Calculations on the Si(001) slab with 1 fewer Si and an additional 1 Ge, 4 O and 1 H (config. 996475) with PBEsol yield an energy from the start of -1.20 eV.